[r2SCAN meta-GGA] ScP2O7 (P21): elastic constant (C11) = 112 GPa, elastic constant (C12) = 55.0 GPa, elastic constant (C13) = 43.4 GPa, elastic constant (C22) = 87.8 GPa, elastic constant (C23) = 52.0 GPa, elastic constant (C33) = 64.8 GPa
[r2SCAN meta-GGA] AgRhSe2 (R-3m): mean Bader basin volume (Ag) = 27.7 Å³, mean Bader basin volume (Rh) = 15.4 Å³, mean Bader basin volume (Se) = 23.1 Å³
[r2SCAN meta-GGA] SrCu5Ge2 (Immm): width of hyperbolic range = 0.00 eV, mean interband ε2 from 800 to 2500 nm = 28
[r2SCAN meta-GGA] NiZr2S4 (Fd-3m): absorption of a small sphere in water (400 to 700 nm) = 20 μm²/μm³, absorption of a small sphere in water (700 to 1350 nm) = 7.7 μm²/μm³
[r2SCAN meta-GGA] Zr2TiN (Immm): plasma frequency = 3.52 eV, rms Fermi velocity = 3.73 ×10⁵ m/s, resistivity times mean free path = 16.1 ×10⁻¹⁶ Ω m², lowest plasma frequency = 2.72 eV, highest plasma frequency = 4.56 eV, resistivity times mean free path along best axis = 9.69 ×10⁻¹⁶ Ω m²
[r2SCAN meta-GGA] La4AgGaO (Cmcm): wavelength (dip in reflectance) = 550 nm, reflectance (dip in reflectance) = 50 %
[r2SCAN meta-GGA] Ag2ZrTeO6 (Fm-3m): electron density of states mass = 0.34 m_e, effective density of conduction states at 300 K = 5.1e+18 per cm³, distance to the next conduction band = 1.89 eV, hole mass = 3.0 m_e, hole density of states mass = 5.9 m_e, effective density of valence states at 300 K = 3.6e+20 per cm³
[r²SCAN+rVV10] CsLiTlBr3 (P21/m): quadrupole coupling size (Li) = 0.056 MHz, highest NQR line (Li) = 0.032 MHz, field gradient Vzz (Tl) = -3.33 ×10²¹ V/m², field gradient's asymmetry (Tl) = 0.41
[r2SCAN meta-GGA] SrSc2Zn9 (R-3m): reflectance (450 nm) = 45 %, reflectance (550 nm) = 45 %, reflectance (633 nm) = 52 %, reflectance (650 nm) = 56 %
[r²SCAN+rVV10] YbSnI4 (P2/m): energy of formation = -1.14 eV/atom
[r²SCAN+rVV10] Ba3PN (P63/mmc): gap slope with pressure = -46.4 meV/GPa, theoretical gap slope with log volume = 1.74 eV, theoretical least direct gap slope with log volume = 1.74 eV, hydrostatic bulk modulus = 37.4 GPa
[r²SCAN+rVV10] La3ZnGaSe7 (P63): elastic constant (C11) = 95.7 GPa, elastic constant (C12) = 27.6 GPa, elastic constant (C13) = 43.3 GPa, elastic constant (C33) = 62.0 GPa, elastic constant (C44) = 28.2 GPa
[r²SCAN+rVV10] GeS2F12 (Pnnm): hole mass (along c) = 1.6 m_e, hole mass (along b) = 6.5 m_e, hole mass (along a) = 11 m_e
[r²SCAN+rVV10] RhSbTe4 (P2/m): band centre from the Fermi level (filled shells, Te 5s) = -11.57 eV, electrons per atom (filled shells, Te 5p) = 4.1, band centre from the Fermi level (filled shells, Te 5p) = -3.29 eV
[r2SCAN meta-GGA] Fr2NaAlH6 (Fm-3m): mean Bader charge (Fr) = 0.76 e, mean Bader charge (Na) = 0.86 e, mean Bader charge (Al) = 2.31 e, mean Bader charge (H) = -0.78 e
[r2SCAN meta-GGA] VWAs4 (Cm): energy of formation = -0.27 eV/atom
[r2SCAN meta-GGA] YPd4CuSn2 (R-3m): shear modulus = 23.7 GPa, Young's modulus = 66.4 GPa, Poisson ratio = 0.40, density = 9.62 g/cm³, hydrostatic bulk modulus = 103 GPa, universal anisotropy index = 3.6
[r2SCAN meta-GGA] Ca2Co2Rh2IrB4 (Fmmm): energy of formation = -0.53 eV/atom
[r²SCAN+rVV10] Li3ZrCl7 (Cm): volume = 27.0 Å³/atom
[r2SCAN meta-GGA] Rb2Bi2Ga2O7 (P-3m1): volume = 19.6 Å³/atom
[r²SCAN+rVV10] Pr3CBr5 (P-1): field gradient Vzz (C) = -2.56 ×10²¹ V/m², field gradient's asymmetry (C) = 0.01
[r2SCAN meta-GGA] Ti8MnGa2 (Immm): shear modulus = 64.7 GPa, Young's modulus = 162 GPa, Poisson ratio = 0.25, density = 5.38 g/cm³, hydrostatic bulk modulus = 106 GPa, universal anisotropy index = 0.09
[r2SCAN meta-GGA] PtGa2Al6 (Immm): plasma frequency = 4.71 eV, rms Fermi velocity = 8.23 ×10⁵ m/s, resistivity times mean free path = 19.6 ×10⁻¹⁶ Ω m², lowest plasma frequency = 4.07 eV, highest plasma frequency = 5.55 eV, resistivity times mean free path along best axis = 14.4 ×10⁻¹⁶ Ω m²
[r2SCAN meta-GGA] NbCo (Cmcm) (remark: metallic, and in good metals electrons carry most of the heat): bulk over shear modulus = 2.56, longitudinal sound speed = 5.75 km/s, transverse sound speed = 2.91 km/s, mean sound speed = 3.26 km/s, Debye temperature = 400 K, minimum lattice thermal conductivity = 1.1 W/(m K)
[r2SCAN meta-GGA] Ti2Ni3In2 (R-3m): quadrupole coupling size (In) = 45.8 MHz, highest NQR line (In) = 7.64 MHz
[r²SCAN+rVV10] RbEuHgSe3 (Cmcm): band centre from the Fermi level (filled shells, Hg 5d) = -6.65 eV, electrons per atom (filled shells, Se 4p) = 4.8, band centre from the Fermi level (filled shells, Se 4p) = -1.61 eV
[r2SCAN meta-GGA] CaLaPtCu (Amm2): mean Bader basin volume (Ca) = 15.0 Å³, mean Bader basin volume (La) = 24.0 Å³, mean Bader basin volume (Pt) = 32.2 Å³, mean Bader basin volume (Cu) = 25.9 Å³
[r2SCAN meta-GGA] LaAgIn6 (P4/mmm): wavelength (dip in reflectance) = 620 nm, reflectance (dip in reflectance) = 63 %
[r²SCAN+U] RbCuFe(PO4)2 (P21/c): theoretical band gap = 1.69 eV
[r2SCAN meta-GGA] Ca4AuBi (P21/m): electrons per atom (filled shells, Au 5d) = 9.8, band centre from the Fermi level (filled shells, Au 5d) = -4.81 eV, electrons per atom (filled shells, Bi 6s) = 1.9, band centre from the Fermi level (filled shells, Bi 6s) = -11.10 eV, electrons per atom (filled shells, Bi 6p) = 4.9, band centre from the Fermi level (filled shells, Bi 6p) = -2.64 eV
[r2SCAN meta-GGA] Ti2NbP (Pnma): interband ε2 (0.5 eV) = 74, interband ε2 (0.75 eV) = 58, interband ε2 (1 eV) = 40, interband ε2 (1.25 eV) = 32, interband ε2 (1.5 eV) = 30, interband ε2 (2 eV) = 25
[r2SCAN meta-GGA] YPt6Ga4 (P-6m2): interband ε2 (3 eV) = 15, interband ε2 (5 eV) = 7.6